PBEsol run on a single Mo adatom on Ta(110) with Mn in a quarter of its top layer (remark: the clean slab's structure differs between functionals; the added element's arrangement is assumed) finished: distance to the nearest Mn atom (at its lowest site) = 2.19 Å, height above the clean surface's outermost atom (at its lowest site) = 1.17 Å, Bader charge (at its lowest site) = -0.45 e, magnitude of its Hirshfeld spin moment (at its lowest site) = 0.00 μB